DFT results

formula & case & functional & remark & result \\
\hline
amorphous InGaZnO4 of low density (5.53 g/cm³) & O atom (neighbours Ga at 1.81 Å (which has 4 O), Ga at 1.83 Å (4 O), In at 2.26 Å (3 O); 2.77 Å from the defect) at an O vacancy holding one H (charge -1; as H on metal; the missing O was bonded to 4 In; nearest metals In at 1.9 Å, In at 2.0 Å, In at 2.5 Å, In at 2.7 Å and Ga at 3.6 Å) & HSE06 on r2SCAN geometries & such values missed their lab check; a learned potential made the glass; metals trap two of the electrons, and in HSE06 such forms are almost never as stable as charge +1; includes a lasting rearrangement of the glass & ¹⁷O quadrupolar coupling constant C_Q 5.93 MHz; ηQ 0.42 \\
amorphous In-Ga-Zn oxide (In:Ga:Zn = 2:2:1) & O atom (bonded to 1 In and 2 Ga; 2.62 Å from the defect) at interstitial H (charge +1; as a hydroxyl; nearest metals Ga at 2.3 Å, Ga at 2.5 Å, Ga at 2.5 Å, In at 2.6 Å and Zn at 3.0 Å) & HSE06 on r2SCAN geometries & such values missed their lab check; a learned potential made the glass; the sign means little, as η is near 1 & ¹⁷O quadrupolar coupling constant C_Q -4.79 MHz \\
indium gallium oxide (amorphous, 3 In per 1 Ga) & O atom (bonded to 3 In and 1 Ga; 2.93 Å from the defect) at interstitial H (charge -1; as a hydroxyl; nearest metals In at 2.6 Å, Ga at 2.8 Å, Ga at 2.8 Å, In at 2.9 Å and Ga at 3.0 Å) & r²SCAN & such values missed their lab check; a learned potential made the glass; it may ionize in a larger cell; metals trap two of the electrons, and in HSE06 such forms are almost never as stable as charge +1 & ¹⁷O quadrupolar coupling constant C_Q 2.22 MHz; ηQ 0.76 \\
non-crystalline In–Ga–Zn oxide with [In]:[Ga]:[Zn] = 1:3:2 & O atom (bonded to 2 Ga and 1 Zn; 2.66 Å from the defect) at an O vacancy (charge 0; the missing O was bonded to 3 Ga; nearest metals Ga at 1.4 Å, Ga at 1.6 Å, Ga at 3.3 Å, Zn at 3.3 Å and Zn at 3.3 Å) & HSE06 on r2SCAN geometries & such values missed their lab check; a learned potential made the glass & ¹⁷O quadrupolar coupling constant C_Q 5.16 MHz \\
non-crystalline In–Ga–Zn oxide with [In]:[Ga]:[Zn] = 1:1:2 & O atom (bonded to 1 In, 1 Ga and 1 Zn; 3.31 Å from the defect) at an O vacancy holding one H (charge +1; as H on metal; the missing O was bonded to 1 Ga and 2 Zn; nearest metals Zn at 1.7 Å, Zn at 1.8 Å, Ga at 2.6 Å, Zn at 3.1 Å and Ga at 3.2 Å) & r²SCAN & such values missed their lab check; a learned potential made the glass & ¹⁷O quadrupolar coupling constant C_Q 6.03 MHz; ηQ 0.15 \\
amorphous Ga-Zn oxide (Ga:Zn = 5:1) & O atom (of a hydroxyl; neighbours Ga at 1.85 Å (which has 4 O), Zn at 2.01 Å (5 O); H at 0.966 Å; 0.97 Å from the defect) at interstitial H (charge +1; as a hydroxyl; nearest metals Ga at 2.5 Å, Zn at 2.6 Å, Ga at 2.8 Å, Ga at 3.4 Å and Zn at 3.5 Å) & HSE06 on r2SCAN geometries & such values missed their lab check; a learned potential made the glass; includes a lasting rearrangement of the glass; the sign means little, as η is near 1 & ¹⁷O quadrupolar coupling constant C_Q 7.40 MHz; ηQ 0.99 \\
non-crystalline In–Ga–Zn oxide with [In]:[Ga]:[Zn] = 3:1:1 & O atom (bonded to 2 In and 1 Ga at 1.81 to 2.18 Å), defect-free, quenched sample 1 & HSE06 on r2SCAN geometries & such values missed their lab check; a learned potential made the glass & ¹⁷O quadrupolar coupling constant C_Q 4.50 MHz \\
amorphous In-Ga oxide (In:Ga = 2:1) & O atom (bonded to 2 In and 1 Ga; to 3 In without the defect; 2.41 Å from the defect) at an O vacancy holding two H (charge 0; as two H on metals; the missing O was bonded to 4 In; nearest metals In at 2.1 Å, In at 2.2 Å, In at 2.6 Å, In at 2.6 Å and In at 3.5 Å) & r²SCAN & such values missed their lab check; a learned potential made the glass & ¹⁷O quadrupolar coupling constant C_Q 6.56 MHz; ηQ 0.17 \\
indium zinc oxide (amorphous, 1 In per 1 Zn) & O atom (bonded to 4 In at 2.15 to 2.27 Å), defect-free, quenched sample 2 & LAK on r2SCAN geometries & such values missed their lab check; a learned potential made the glass & ¹⁷O quadrupolar coupling constant C_Q 2.86 MHz \\
non-crystalline In–Ga–Zn oxide with [In]:[Ga]:[Zn] = 3:1:2 & O atom (bonded to 1 In, 1 Ga and 2 Zn; 3.79 Å from the defect) at an O vacancy holding one H (charge -1; as H on metal; the missing O was bonded to 2 In, 1 Ga and 1 Zn; nearest metals Zn at 1.9 Å, Ga at 2.0 Å, In at 2.1 Å, In at 2.4 Å and Ga at 3.4 Å) & LAK on r2SCAN geometries & such values missed their lab check; a learned potential made the glass; it may ionize in a larger cell; metals trap two of the electrons, and in HSE06 such forms are almost never as stable as charge +1 & ¹⁷O quadrupolar coupling constant C_Q 2.20 MHz \\
indium gallium oxide (amorphous, 1 In per 1 Ga) & O atom (neighbours Ga at 1.84 Å (which has 4 O), Ga at 1.92 Å (4 O), In at 2.09 Å (5 O); 2.4 Å from the defect) at an O vacancy (charge +2; the missing O was bonded to 2 In and 1 Ga; nearest metals In at 2.2 Å, In at 2.2 Å, Ga at 2.3 Å, Ga at 3.5 Å and Ga at 3.5 Å) & r²SCAN & such values missed their lab check; a learned potential made the glass & ¹⁷O quadrupolar coupling constant C_Q 6.34 MHz; ηQ 0.36 \\
non-crystalline In–Ga–Zn oxide with [In]:[Ga]:[Zn] = 1:1:4 & O atom (bonded to 2 In and 2 Zn; 3.60 Å from the defect) at an O vacancy (charge +2; the missing O was bonded to 1 In and 3 Zn; nearest metals Zn at 1.9 Å, Zn at 2.1 Å, In at 2.2 Å, Zn at 2.5 Å and Zn at 3.6 Å) & HSE06 on r2SCAN geometries & such values missed their lab check; a learned potential made the glass; the sign means little, as η is near 1 & ¹⁷O quadrupolar coupling constant C_Q 1.97 MHz \\